Computed values

* ZrTiGe2 (P-6m2), started as P3m1: vdW-DF-cx calculated band gap 0.00 eV
* Mg3Hf2O7 (#36): LAK calculated band gap 5.51 eV
* Pb2SrCaTi4O12 (I4/mmm): r2SCAN calculated band gap 2.41 eV
* ordered Li0.8Na0.2F (#139), lattice fixed to that of Li4AgF5: HSE06 calculated band gap 9.09 eV
* Mg3GeO4 (#8), external pressure of 6 GPa: HSE06@PBE calculated band gap 3.21 eV
* HfSnSSe3 (#156): GW (G0W0@PBEsol) calculated band gap 0.86 eV
* Zn2SiGeN4 (Pc), +2% biaxial strain in the (001) plane: HSE06@PBE calculated band gap 3.87 eV
* ordered Hf0.5Zr0.5O2 (#65): PBEsol calculated band gap 3.52 eV
* Ti3SnS8, two-dimensional (2D) nanosheet: WC calculated band gap 0.00 eV
* ordered Mg0.5Cd0.5I1.25Cl0.75, two-dimensional (2D) nanosheet, ε_biax = +2% in plane: HSE06 calculated band gap 3.33 eV
* Nb6GaSn (#200): revPBE calculated band gap 0.00 eV
* CoNi3Ag2Sn2 (#6): PBEsol calculated band gap 0.00 eV